Simulation summary

Compound; Space group; Theory; Result
Rb3Ac2USe6; C2/m; r2SCAN+rVV10; "conduction-band density-of-states effective mass 0.74 m₀; conduction band effective density of states Nc at 300 K 1.6e+19 cm⁻³; CB1–CB2 separation within the CBM spin channel 0.26 eV; separation between Ec↑ and Ec↓ 0.14 eV; hole mass 34 m₀; valence band DOS mass 15 m₀"
monoclinic ZnNa2Cl2F2; C2/m; r²SCAN; "electric field gradient Vzz at F 7.22 ×10²¹ V/m²; EFG asymmetry (F) 0.01"